At the r2SCAN+rVV10 on rev-vdW-DF2 geometries level, an ordered monolayer of the carboxylic acid C7H5F9O2 (R-COOH → RCOO* + H*, R = 1H,1H,2H,2H-perfluorohexyl, H* on a surface anion) on bare monoclinic WO$_3$(001) substrate (remark: not checked against measurements; a small difference, which magnifies errors; at one density or more, protons moved, so the layer isn't quite the equation's product) shows a differential reaction energy per molecule from 1.84 to 3.69 molecules/nm² (negative = favorable) of -2.0 eV. At the optB88-vdW//rev-vdW-DF2 level, the reaction PtCl2(CO)2* → PtCl2(CO)* + CO* on Si-terminated PtSi(011) (axes b < a < c) precovered with 17.7 Pt per nm² (1.58 nm² surface supercell) (remark: the same calculation in rev-vdW-DF2 missed its lab check on clean surfaces' barriers; the surface itself rearranges) shows a transition-state energy referenced to the vapour-phase reactant of -2.77 eV. According to ωB97X-D3(BJ), the reactant complex of the gas-phase ligand exchange Sn(N(CH3)2)4 + AlCl3 → Sn(N(CH3)2)3Cl + Al(N(CH3)2)Cl2 (singlet spin state) has a relative entropy at 298 K and 1 bar (vs. separated reactants) of -188.6 J/(mol K) and a Hirshfeld partial charge summed over the first reactant's atoms of 0.28 e. At the HSE06 on r2SCAN+rVV10 geometries level, an unsupported 6-cation-layer ZrO$_2$ (001) slab cleaved from the tetragonal P42/nmc phase (indexing cell 3.6 Å × 3.6 Å × 5.2 Å, HCl uptake of 1 per 26 Å² per side) (remark: not checked against measurements; the film left that phase as it relaxed, and what it became depends on the search; the bare film is only metastable) shows a reaction energy per HCl taken up by the bare film (negative if exothermic) of -1.670 eV.